Simulation summary

TaLaSr₂O₆ [#25] (at a pressure of 2 GPa) was studied in mBJ, where its conduction-band effective mass equals 1.44 m_e.
wurtzite cadmium sulfide (under uniaxial strain of +3% in the [112̄0] direction) was studied in GGA-PBEsol, where its avg. transverse strain εT equals -1.130 %.
Within vdW-DF-C09, NiPt₂Fe [#123] (remark: doubtful: it includes the strain energy of another functional's geometry) is found to have a formation enthalpy of -0.16 eV per atom.
Ta₂Ti [#227] (at the lattice parameters of HfTa₂) was studied in r²SCAN (remark: doubtful), where its lowest q = 0 optical phonon frequency ν_opt (minus sign if imaginary) equals -38.87 cm⁻¹.
CdHgZn2S4 [Cm] was studied in r²SCAN, where its directional harmonic mean hole mass ⟨1/mh*⟩⁻¹ equals 0.392 m_e.
TaBiLaKO₆ [#99] was studied in MACE-MPA-0 (machine-learned potential) (remark: without LO-TO splitting), where its maximum zone-center phonon frequency (no LO-TO splitting) equals 735 cm⁻¹.
Within PET-OMAD-S (machine-learned potential), MoW₂Se₉ [#65] is found to have a lowest q = 0 optical phonon frequency ν_opt (minus sign if imaginary) of -100.7 cm⁻¹.
ZnSiN₂ (zinc silicon nitride) [#156] (at a pressure of 5 GPa) was studied in GGA-PBE (remark: doubtful: it includes the strain energy of another functional's geometry), where its enthalpy relative to the R3m phase equals 13.27 meV/atom.